Simulation summary

With HSE06, we obtain for BiAlO3 (No. 54) a volume of 13.4 Å³/atom.

Calculations on MnFe (No. 166) with PBEsol yield a volume of 10.6 Å³/atom.